DFT results

| formula | symmetry | case | theory | remark | result |
|---|---|---|---|---|---|
| In3Al3N5P | Cm | Ge substituting for Al (site 2 of 3), 1 in 9 | rVV10 | doubtful | total magnetization of the cell 0.333 μB; maximum spin magnetic moment on a single atom 0.086 μB |
| SrLaSi4 | I-4m2 | - | MACE-MPA-0 (machine-learned potential) | - | Voigt–Reuss–Hill shear modulus 34.08 GPa; E_VRH 87.46 GPa; elastic stiffness coefficient c11 89.77 GPa; elastic stiffness coefficient c12 48.70 GPa; elastic stiffness coefficient c13 51.84 GPa; elastic stiffness coefficient c33 130.9 GPa |